{"compound": "NaIn(CO3)2", "space_group": "R-3", "method": "r2SCAN + spin-orbit coupling", "valence-band spin-splitting energy [meV]": 0.00, "k-linear spin-splitting coefficient of the valence band [eV Å]": 0.00, "spin splitting ΔCB [meV]": 0.00, "spin-splitting parameter α of the conduction band [eV Å]": 0.00}
{"compound": "La2MnRhSi4", "space_group": "Amm2", "method": "r2SCAN", "atomic volume [Å3/atom]": 19.1}
{"compound": "La4Mg5Sn6", "space_group": "#36", "method": "r2SCAN", "Mg–Sn nearest-neighbor distance [Å]": 2.80, "distance between nearest tin atoms [Å]": 2.87, "La–Sn nearest-neighbor distance [Å]": 3.26}
{"compound": "HgCdI2", "space_group": "#160", "method": "HSE06", "computed smallest direct gap [eV]": 2.66, "computed energy gap including spin-orbit interaction [eV]": 2.45, "computed lowest direct bandgap including spin-orbit interaction [eV]": 2.64}
{"compound": "Cr2MnSi", "space_group": "#71", "method": "r2SCAN", "real dielectric function ε1(633 nm)": 16, "imaginary part of the dielectric function at 633 nm": 33}
{"compound": "FrYbTe2", "space_group": "#166", "method": "r2SCAN+rVV10", "Yb 5d partial density of states at the Fermi level per eV per Yb atom": 0.067, "Yb 4f partial density of states at the Fermi level per eV per Yb atom": 2.59, "Te 5s partial density of states at the Fermi level per eV per Te atom": 0.004, "Te 5p partial density of states at the Fermi level per eV per Te atom": 0.61}
{"compound": "Mn2AsP", "space_group": "#51", "method": "r2SCAN", "abs. cross section per particle volume (small sphere in water, 400–700 nm) [μm²/μm³]": 22, "abs. cross section per particle volume (small sphere in water, 700–1350 nm) [μm²/μm³]": 6.1}
{"compound": "TaZn5", "space_group": "#65", "method": "r2SCAN", "average volume of tantalum atoms by Bader partitioning [Å3]": 16.3, "average volume of zinc atoms by Bader partitioning [Å3]": 14.2}
{"compound": "LaCu2Sb2O4Te2", "space_group": "#139", "method": "r2SCAN+rVV10", "ρλ product along the least favorable axis [×10⁻¹⁶ Ω m²]": 344}
{"compound": "ScIr2Ga", "space_group": "#225", "method": "r2SCAN", "D(EF) [per eV per atom]": 0.084}
{"compound": "Mg3ZnIn2", "space_group": "#123", "method": "r2SCAN", "bare conduction-electron plasma energy Ep [eV]": 9.13, "lowest of the three principal unscreened plasma energies [eV]": 8.74, "lowest plasmon energy [eV]": 11.55, "plasmonic figure of merit −ε′/ε″ at 633 nm": 0.89, "total solar absorptance of an opaque surface [%]": 16, "visible light transmission (VLT) through a 10 nm film [%]": 13}
{"compound": "Sr2Pd6GeBi", "space_group": "#12", "method": "r2SCAN", "reflectance at 450 nm [%]": 52, "reflectance at 550 nm [%]": 51, "reflectance at 633 nm [%]": 49, "reflectance at 650 nm [%]": 49}
{"compound": "Mg4In7Al", "space_group": "#164", "method": "r2SCAN", "real dielectric function ε1(633 nm)": -37, "imaginary part of the dielectric function at 633 nm": 26}
{"compound": "Tl2TmF5", "space_group": "#71", "method": "r2SCAN", "ΔEf [eV/atom]": -3.19}
{"compound": "C14H20O3", "space_group": "#2", "method": "r2SCAN+rVV10", "C 2p PDOS per atom integrated over occupied states": 2.8, "centroid of the occupied C 2p PDOS (E_VBM = 0) [eV]": -4.46, "H 1s PDOS per atom integrated over occupied states": 0.7, "centroid of the occupied H 1s PDOS (E_VBM = 0) [eV]": -4.75, "O 2p PDOS per atom integrated over occupied states": 4.5, "centroid of the occupied O 2p PDOS (E_VBM = 0) [eV]": -3.60}
{"compound": "TaCoAu", "space_group": "#63", "method": "r2SCAN", "plasma energy [eV]": 2.80, "root-mean-square Fermi velocity [×10⁵ m/s]": 3.58, "product of electrical resistivity ρ and carrier mean free path λ [×10⁻¹⁶ Ω m²]": 23.8, "min. plasma freq. [eV]": 1.94, "ωp,max [eV]": 3.21, "electrical resistivity times electron mean free path (ρ·λ) for transport along the best axis [×10⁻¹⁶ Ω m²]": 17.9}
{"compound": "CsKP", "space_group": "#164", "method": "r2SCAN+rVV10", "net spin moment [μB per atom]": 0.02}
{"compound": "FePd5Te", "space_group": "#123", "method": "r2SCAN", "ρλ product along the least favorable axis [×10⁻¹⁶ Ω m²]": 37.0}
{"compound": "ScPd7Si2", "space_group": "#139", "method": "r2SCAN", "Pd–Si nearest-neighbor distance [Å]": 2.41, "Sc–Pd nearest-neighbor distance [Å]": 2.80}
{"compound": "YbCu2Ge2", "space_group": "#139", "method": "r2SCAN", "elastic constant C11 [GPa]": 173, "elastic constant C12 [GPa]": 32.9, "elastic constant C13 [GPa]": 75.2, "elastic constant C33 [GPa]": 168, "elastic constant C44 [GPa]": 52.5, "elastic constant C66 [GPa]": 38.4}
{"compound": "AgV2(PO4)3", "space_group": "#167", "method": "r2SCAN+U", "electron effective mass mn* (density of states) [m0]": 20, "effective density of states for electrons at T = 300 K [cm⁻³]": 2.2e+21, "spacing of the two lowest conduction bands in the spin channel of the CBM [eV]": 0.00, "hole mass [m0]": 4.8, "valence-band density-of-states effective mass [m0]": 7.4, "effective valence band density of states (300 K) [cm⁻³]": 5e+20}
{"compound": "NaSCN·2H2O", "space_group": "P-1", "method": "r2SCAN+rVV10", "elastic constant C24 [GPa]": -2.2, "elastic constant C25 [GPa]": 0.3, "elastic constant C26 [GPa]": -0.2, "elastic constant C34 [GPa]": 3.6, "elastic constant C35 [GPa]": 2.1, "elastic constant C36 [GPa]": 0.0}
{"compound": "Li5AlSi2O8", "space_group": "C2", "method": "r2SCAN", "conduction-band effective mass [m0]": 0.56}
{"compound": "CaPd3PtB", "space_group": "#191", "method": "r2SCAN", "Bader partial charge averaged over Ca sites [e]": 1.46, "Bader partial charge averaged over Pd sites [e]": -0.32, "Bader partial charge averaged over Pt sites [e]": -0.66, "Bader partial charge averaged over B sites [e]": 0.17}